When neutral interstitial oxygen (O_i) in α-quartz SiO2 in P3121 (27-atom cell) is calculated with DFT (PBEsol), the maximum atomic displacement in the host lattice is 0.856 Å.